With revTPSS, we obtain for Zr6RuTeSe [P-6] a computed band gap of 0.00 eV.
When unstrained ZnSiAs2 (I-42d) is measured, the smallest direct gap is 2.13 eV (300 K, A transition, electroreflectance). With HSEsol, we obtain for chalcopyrite zinc silicon arsenide ((110) biaxial strain, ε = -1.2%) a computed smallest direct gap of 1.598 eV.